DFT results

Si2CN4 (Aea2), substitutional Cr on the Si site; DD-RSH-CAM; d_NN(Cr–N) at q = +2 1.75 Å; Cr off-site displacement, q = +2 0.13 Å; d_NN(Cr–N) at q = +1 1.77 Å; Cr off-site displacement, q = +1 0.11 Å; d_NN(Cr–N) at q = 0 1.78 Å; Cr off-site displacement, q = 0 0.09 Å